DFT results

At the DFT-r2SCAN level, tetragonal Sc5Co2Ag in I4/mcm shows a magnetic moment per atom of 0.03 μ_B/atom.